DFT-r2SCAN run on K2ZnCr2O8·2H2O (space group C2/c) finished: CBM effective mass = 6.30 mₑ
r2SCAN+U run on FeKO6Ti2 (space group C2/c, no. 15) finished: CBM effective mass = 4.80 mₑ
DFT-r2SCAN run on Cm2O2(CN2) (space group P-3m1) finished: CBM effective mass = 1.70 mₑ
r2SCAN+U run on O7P2VZn (space group P-1, no. 2) finished: CBM effective mass = 0.52 mₑ
r2SCAN+U+rVV10 run on Br6CrInRb (space group P312, no. 149) finished: CBM effective mass = 18.00 mₑ
r2SCAN+U run on CsNiRhF6 (space group P312) finished: CBM effective mass = 18.00 mₑ
r2SCAN+U run on CoGa2InO6 (space group C2/c, no. 15) finished: CBM effective mass = 24.00 mₑ
r2SCAN+U run on Ba2InUO6 (space group I4/m) finished: CBM effective mass = 2.20 mₑ
r2SCAN+rVV10 run on AsSe2 (space group P21, no. 4) finished: CBM effective mass = 0.46 mₑ
r2SCAN+rVV10 run on Ag2Cs2Te4Zr (space group C222, no. 21) finished: CBM effective mass = 0.63 mₑ
DFT-r2SCAN run on AgF6Rb2Y (space group P21/c, no. 14) finished: CBM effective mass = 0.59 mₑ
DFT-r2SCAN run on Co3(N2H4)2(N3)6 (space group P21/c) finished: CBM effective mass = 11.00 mₑ
r2SCAN+U run on Rb3WF6 (space group P4/mnc) finished: CBM effective mass = 0.51 mₑ
r2SCAN+U+rVV10 run on CaCl6Cs2Mn (space group Fm-3m, no. 225) finished: CBM effective mass = 4.10 mₑ
r2SCAN+rVV10 run on Ba4SiI4 (space group C2/m) finished: CBM effective mass = 0.48 mₑ
HSE06+SOC run on Ag6GeO4(SO4) (space group I41/amd) finished: CBM effective mass = 0.61 mₑ
r2SCAN+rVV10 run on PtSO4 (space group Cc) finished: CBM effective mass = 1.40 mₑ
r2SCAN+rVV10 run on CaHg2Rb2Se4 (space group C2/m, no. 12) finished: CBM effective mass = 0.24 mₑ
DFT-r2SCAN run on Ge2O8TaY (space group I-4m2, no. 119) finished: CBM effective mass = 2.20 mₑ
r2SCAN+U run on barium hexaferrite (BaFe12O19) finished: CBM effective mass = 3.90 mₑ
r2SCAN+rVV10 run on C7H5Br2NO (space group P212121, no. 19) finished: CBM effective mass = 5.90 mₑ
DFT-r2SCAN run on InKO6Se2 (space group Pnma, no. 62) finished: CBM effective mass = 0.83 mₑ
DFT-r2SCAN run on BiTiSbO6 (space group P312) finished: CBM effective mass = 1.10 mₑ
r2SCAN+U run on Tl2NiCo3F12 (space group C2/m) finished: CBM effective mass = 9.70 mₑ
r2SCAN+rVV10 run on AcOI (space group P4/nmm) finished: CBM effective mass = 0.55 mₑ
r2SCAN+rVV10 run on Na2CdUSe4 (space group P2/m) finished: CBM effective mass = 4.20 mₑ
DFT-r2SCAN run on CuNaO2 (space group C2/m, no. 12) finished: CBM effective mass = 0.92 mₑ
r2SCAN+U run on ZnMoF6 (space group P-31c) finished: CBM effective mass = 12.00 mₑ
r2SCAN+rVV10 run on C4H16CaCl2N8O4 (space group P21/c) finished: CBM effective mass = 0.99 mₑ
r2SCAN+U run on F6GaInTi (space group C2, no. 5) finished: CBM effective mass = 15.00 mₑ
r2SCAN+rVV10 run on C8H7BrN2 (space group P21/c, no. 14) finished: CBM effective mass = 4.90 mₑ
DFT-r2SCAN run on O6Sc2U (space group P42/mnm, no. 136) finished: CBM effective mass = 37.00 mₑ